Computed values

clean (0001) facet of Ru, reaction [C4H9S]* + CoCp(CO)2 → [C4H9S]Co(C5H5)(CO)* + CO (CoCp(CO)2 = dicarbonyl(cyclopentadienyl)cobalt) at a full inhibitor layer of butanethiol (bound by BuSH → C4H9S* + ½ H2; 5.7 per nm²), less one molecule per cell,, at a gas pressure of 10 Pa, in a 1.57 nm² simulation cell by transition-state theory on optB88-vdW//r2SCAN+rVV10 (remark: not checked against measurements; a spectator ligand has slipped on or left its metal; from a constrained structure, not a true saddle; other bonds change too; the top may be a constrained point on the way into the layer; with estimated vibrations) → log10 of the net rate per site in s⁻¹, ignoring competing reactions (150 °C) -10.0, log10 of the net rate per site in s⁻¹, ignoring competing reactions (250 °C) -8.3, log10 of the net rate per site in s⁻¹, ignoring competing reactions (350 °C) -7.2
bare W(110), reaction MoO2Cl2 → MoO2Cl* + Cl* at a full inhibitor layer of dichlorodimethylsilane (bound by SiMe2Cl2 → SiC2H6* + 2 Cl*; 2.0 per nm²), 1.48 nm² cell, gas at 10 Pa by transition-state theory on rev-vdW-DF2//r2SCAN+rVV10 (remark: not checked against measurements; the inhibitors move aside, over an unknown barrier; with estimated vibrations) → log10 of the net rate per site in s⁻¹, ignoring competing reactions (250 °C) 4.2, log10 of the net rate per site in s⁻¹, ignoring competing reactions (400 °C) 4.0, log10 of the net rate per site in s⁻¹, ignoring competing reactions (550 °C) 3.6
amorphous SiO2 with 4.1 OH per 100 Å² of surface, reaction O-[C4H12NSi]* + Ti(NMe2)4 → O-Ti(NMe2)3* + [C4H12NSi]NMe2 (Ti(NMe2)4 = tetrakis(dimethylamido)titanium) at a full inhibitor layer of bis(dimethylamino)dimethylsilane (bound by SiMe2(NMe2)2 + H* → SiC4H12N* + C2H7N; 2.1 per nm²), less one molecule per cell,, at a gas pressure of 10 Pa, in a 1.45 nm² simulation cell by transition-state theory on ωB97M-V//r2SCAN+rVV10 (remark: not checked against measurements; a higher saddle may lie on the way; an unconfirmed saddle; one patch of a glass that a learned potential made; the reference layer relaxed to a lower form; the slab has a lower form; with estimated vibrations) → log10 of the net rate per site in s⁻¹, ignoring competing reactions (150 °C) -11.2, log10 of the net rate per site in s⁻¹, ignoring competing reactions (250 °C) -9.7, log10 of the net rate per site in s⁻¹, ignoring competing reactions (350 °C) -8.6
amorphous TiO2 with 4.1 OH per 100 Å² of surface, reaction O-H* + MoO2Cl2 → O-MoO2Cl* + HCl at a full inhibitor layer of trimethoxy(propyl)silane (bound by Si(nPr)(OMe)3 + H* → SiC5H13O2* + CH4O; 2.0 per nm²), at a gas pressure of 10 Pa, in a 1.46 nm² simulation cell by transition-state theory on ωB97M-V//r2SCAN+rVV10 (remark: not checked against measurements; from a constrained structure, not a true saddle; one patch of a glass that a learned potential made; the products lie above the transition state; with estimated vibrations) → log10 of the net rate per site in s⁻¹, ignoring competing reactions (250 °C) 4.1, log10 of the net rate per site in s⁻¹, ignoring competing reactions (400 °C) 3.4, log10 of the net rate per site in s⁻¹, ignoring competing reactions (550 °C) 2.7
amorphous MoO3 with 4.1 OH/nm² (model of the native oxide on Mo), reaction C3H9OSi* + H* → C3H10OSi at a full inhibitor layer of (dimethylamino)trimethylsilane (bound by SiMe3(NMe2) + H* → SiC3H9* + C2H7N; 2.7 per nm²), lateral cell area: 1.46 nm² by transition-state theory on optB88-vdW//r2SCAN+rVV10 (remark: r2SCAN+rVV10 missed its lab check on layers' densities and losses; an approximate top, which may be no true saddle; one patch of a glass that a learned potential made; the loss may only thin the layer; with estimated vibrations) → log10 of the net rate per site in s⁻¹, ignoring competing reactions (150 °C) 1.0, log10 of the net rate per site in s⁻¹, ignoring competing reactions (250 °C) 3.3, log10 of the net rate per site in s⁻¹, ignoring competing reactions (350 °C) 5.0, log10 of the net rate per site in s⁻¹, ignoring competing reactions (450 °C) 6.2
amorphous Si3N4 surface with 4.3 NH2 nm⁻² and 4.3 NH nm⁻², reaction N-H* + HfCp(NMe2)3 → N-Hf(C5H5)(NMe2)2* + HNMe2 (HfCp(NMe2)3 = (cyclopentadienyl)tris(dimethylamido)hafnium) at a full inhibitor layer of trichloro(propyl)silane (bound by Si(nPr)Cl3 + H* → SiC3H7Cl2* + HCl; 2.6 per nm²), less one molecule per cell,, at a gas pressure of 10 Pa, in a 1.16 nm² simulation cell by transition-state theory on rev-vdW-DF2//r2SCAN+rVV10 (remark: not checked against measurements; its edge-sharing tetrahedra may be unusually reactive; one patch of a glass that a learned potential made; the slab has a lower form; with estimated vibrations) → log10 of the net rate per site in s⁻¹, ignoring competing reactions (150 °C) -24.0, log10 of the net rate per site in s⁻¹, ignoring competing reactions (250 °C) -20.7, log10 of the net rate per site in s⁻¹, ignoring competing reactions (350 °C) -18.5
Cl-terminated Si0.5Ge0.5(100)-(2×1) (one Cl per dimer atom), reaction Cl* + B2H6 → H* + B2H5Cl, at a gas pressure of 10 Pa, in a 1.22 nm² simulation cell by transition-state theory on rev-vdW-DF2//r2SCAN+rVV10 (remark: this method missed its lab check on sticking probabilities; a lower path may exist; one random arrangement of the alloy) → log10 of the net rate per site in s⁻¹, ignoring competing reactions (150 °C) -16.1, log10 of the net rate per site in s⁻¹, ignoring competing reactions (250 °C) -12.8, log10 of the net rate per site in s⁻¹, ignoring competing reactions (350 °C) -10.5, log10 of the net rate per site in s⁻¹, ignoring competing reactions (450 °C) -8.8
pristine TiN(100), reaction MoO2Cl2 → MoO2Cl* + Cl* at a full inhibitor layer of 1-hexyne (bound by BuCCH → C6H9* + ½ H2; 5.6 per nm²), at a gas pressure of 10 Pa, in a 1.78 nm² simulation cell by transition-state theory on r2SCAN+rVV10 (remark: not checked against measurements; from a constrained structure, not a true saddle; the top may be a constrained point on the way into the layer; with estimated vibrations) → log10 of the net rate per site in s⁻¹, ignoring competing reactions (250 °C) -1.5, log10 of the net rate per site in s⁻¹, ignoring competing reactions (400 °C) -1.3, log10 of the net rate per site in s⁻¹, ignoring competing reactions (550 °C) -1.1
amorphous HfO2 with 6.7 OH per 100 Å² of surface, reaction Hf(NEtMe)4 → HfC12H32N4(H)* (in which the surface's O-H bond parts, with what it took from the surface in brackets; Hf(NEtMe)4 = tetrakis(ethylmethylamido)hafnium) at a full inhibitor layer of acetylacetone (enol) (bound by Hacac + OH* → C5H7O2* + H2O; 3.3 per nm²), less one molecule per cell,, at a gas pressure of 10 Pa, in a 1.19 nm² simulation cell by transition-state theory on rev-vdW-DF2//r2SCAN+rVV10 (remark: not checked against measurements; a product has no bond to the surface, and might desorb; crowded by its periodic images; one patch of a glass that a learned potential made; the product can fall back, so it assumes a further step that takes 1 s; with estimated vibrations) → log10 of the net rate per site in s⁻¹, ignoring competing reactions (150 °C) -24.0, log10 of the net rate per site in s⁻¹, ignoring competing reactions (250 °C) -23.3, log10 of the net rate per site in s⁻¹, ignoring competing reactions (350 °C) -22.8
amorphous Ta2O5 with 4.7 OH per nm², reaction Hf(OiPr)4 → Hf(OiPr)3* + OiPr* (Hf(OiPr)4 = tetraisopropoxohafnium), 1.27 nm² cell, gas at 10 Pa by transition-state theory on HSE06-D3(BJ)//r2SCAN+rVV10 (remark: r2SCAN+rVV10 missed its lab check on sticking probabilities; crowded by its periodic images; one patch of a glass that a learned potential made; the adsorbed molecule has a nearly broken bond; the product can fall back, so it assumes a further step that takes 1 s; the saddle may be that of another motion; the slab has a lower form; with estimated vibrations) → log10 of the net rate per site in s⁻¹, ignoring competing reactions (150 °C) 4.1, log10 of the net rate per site in s⁻¹, ignoring competing reactions (250 °C) 4.1, log10 of the net rate per site in s⁻¹, ignoring competing reactions (350 °C) 4.0, log10 of the net rate per site in s⁻¹, ignoring competing reactions (450 °C) 3.1
amorphous Al2O3 with 7.2 OH per 100 Å² of surface, reaction MoCl5 → MoCl4* + Cl* at a full inhibitor layer of hexafluoroacetylacetone (enol) (bound by Hhfac + OH* → C5HO2F6* + H2O; 2.7 per nm²), at a gas pressure of 10 Pa, in a 1.11 nm² simulation cell by transition-state theory on HSE06-D3(BJ)//r2SCAN+rVV10 (remark: not checked against measurements; a product has no bond to the surface, and might desorb; a surface atom is drawn up, over an unknown barrier; an unconfirmed saddle; one patch of a glass that a learned potential made; other bonds change too; the product can fall back, so it assumes a further step that takes 1 s; the slab has a lower form; with estimated vibrations) → log10 of the net rate per site in s⁻¹, ignoring competing reactions (250 °C) -19.1, log10 of the net rate per site in s⁻¹, ignoring competing reactions (400 °C) -15.4, log10 of the net rate per site in s⁻¹, ignoring competing reactions (550 °C) -13.5
clean (111) facet of Cu, reaction Ru(tmm)(CO)3 → Ru(tmm)(CO)2* + CO* (Ru(tmm)(CO)3 = tricarbonyl(trimethylenemethane)ruthenium) at a full inhibitor layer of butanethiol (bound by BuSH → C4H9S* + ½ H2; 6.1 per nm²), less one molecule per cell,, at a gas pressure of 10 Pa, in a 1.48 nm² simulation cell by transition-state theory on rev-vdW-DF2//r2SCAN+rVV10 (remark: not checked against measurements; from a constrained structure, not a true saddle; the inhibitors move aside, over an unknown barrier; the product can fall back, so it assumes a further step that takes 1 s; with estimated vibrations) → log10 of the net rate per site in s⁻¹, ignoring competing reactions (150 °C) -44.3, log10 of the net rate per site in s⁻¹, ignoring competing reactions (250 °C) -38.3, log10 of the net rate per site in s⁻¹, ignoring competing reactions (350 °C) -34.3
silicon (100) surface, 2×1 dimer reconstruction, with one chlorine atom on each dimer atom, reaction GeH4 → GeH3* + H* (opening one of the surface's Si-Si bonds), at a gas pressure of 10 Pa, in a 1.18 nm² simulation cell by transition-state theory on rev-vdW-DF2//r2SCAN+rVV10 (remark: this method missed its lab check on sticking probabilities; an approximate top, which may be no true saddle; the product can fall back, so it assumes a further step that takes 1 s) → log10 of the net rate per site in s⁻¹, ignoring competing reactions (150 °C) -20.4, log10 of the net rate per site in s⁻¹, ignoring competing reactions (250 °C) -16.4, log10 of the net rate per site in s⁻¹, ignoring competing reactions (350 °C) -15.4, log10 of the net rate per site in s⁻¹, ignoring competing reactions (450 °C) -14.8
Cu2O(100) with a bridging OH density of 5.6 nm⁻², as a model of the native oxide on Cu, reaction O-[C6H11]* + Hf(NMe2)4 → O-Hf(NMe2)3* + [C6H11]NMe2 (Hf(NMe2)4 = tetrakis(dimethylamido)hafnium) at a full inhibitor layer of 3-hexyne (bound by hexyne + H* → C6H11*; 2.8 per nm²), less one molecule per cell,, at a gas pressure of 10 Pa, in a 1.43 nm² simulation cell by transition-state theory on HSE06-D3(BJ)//r2SCAN+rVV10 (remark: not checked against measurements; an unconfirmed saddle; other bonds change too; the separated products may be too high; with estimated vibrations) → log10 of the net rate per site in s⁻¹, ignoring competing reactions (150 °C) -20.6, log10 of the net rate per site in s⁻¹, ignoring competing reactions (250 °C) -17.9, log10 of the net rate per site in s⁻¹, ignoring competing reactions (350 °C) -16.1
clean (0001) facet of Co, reaction Ru(tmm)(CO)3 → C7H5O3Ru* + H* (by C-H scission; Ru(tmm)(CO)3 = tricarbonyl(trimethylenemethane)ruthenium) at a full inhibitor layer of acetylacetone (enol) (bound by Hacac → C5H7O2* + ½ H2; 2.7 per nm²), less one molecule per cell,, at a gas pressure of 10 Pa, in a 1.47 nm² simulation cell by transition-state theory on rev-vdW-DF2//r2SCAN+rVV10 (remark: not checked against measurements; an unconfirmed saddle; assumes that the H is carried off; no path to this product was searched; the inhibitors move aside, over an unknown barrier; with estimated vibrations) → log10 of the net rate per site in s⁻¹, ignoring competing reactions (150 °C) 4.0, log10 of the net rate per site in s⁻¹, ignoring competing reactions (250 °C) 4.2, log10 of the net rate per site in s⁻¹, ignoring competing reactions (350 °C) 4.1